Task: estimate the DFT-r2SCAN result for ScLa4 (R-3m, no. 166) (at 0.5 GPa).
Answer: change in volume -1.861 %

Q: What does DFT-r2SCAN give for In4NAs3 (P3m1, no. 156) (at 3 GPa)?
A: The change in volume is -4.117 %.

Task: estimate the DFT-r2SCAN result for MgZnS2 (P3m1) (at 8 GPa).
Answer: change in volume -9.103 %

Task: estimate the DFT-r2SCAN result for NaBa2AgBr6 (R3) (at 2 GPa).
Answer: change in volume -12.91 %

Task: estimate the DFT-HSE06 result for Sc2GaN3 (I4/mmm) (at 3 GPa).
Answer: change in volume -1.345 %

Task: estimate the HSE06+D3 result for BCl3 (P63/m, no. 176) (at 4 GPa).
Answer: change in volume -28.23 %

Task: estimate the DFT-r2SCAN result for Al2GaN3 (P4/nmm, no. 129) (at 10 GPa).
Answer: change in volume -3.441 %

Q: What does DFT-r2SCAN give for SrB2PtO6 (R-3, no. 148) (at 4 GPa)?
A: The change in volume is -3.017 %.